DFT results

aqueous conversion of [In(C2HO4)(H2O)6]²⁺ (capped trigonal prismatic, singlet, ligand bound by 1 carboxyl O, protonated at carboxyl O) to [In(C2HO4)(H2O)5]²⁺ (octahedral, singlet, ligand bound by 1 carboxyl O, protonated at carboxyl O), balanced by liquid water; ligand, in any protonation state: oxalate / ωB97M-V/SMD//B3LYP-D4 with 12 explicit outer waters and a learned potential's vibrations (remark: not checked against measurements; unsure by about 10 kJ/mol) / standard ΔG at 25 °C: 2.0 kJ mol⁻¹
aqueous conversion of [Ga(C3H5NO2S)(H2O)3]⁺ (octahedral, singlet, ligand bound by 1 amine N, 1 carboxyl O and 1 thiol S) to [Ga(C3H6NO2S)(OH)(H2O)3]⁺ (octahedral, singlet, ligand bound by 1 amine N and 1 carboxyl O, protonated at thiol S), balanced by liquid water; ligand, in any protonation state: L-cysteinate / PBE0-D3(BJ)/SMD//B3LYP-D4 with no outer waters (remark: not checked against measurements) / standard ΔG at 25 °C: 13.8 kJ mol⁻¹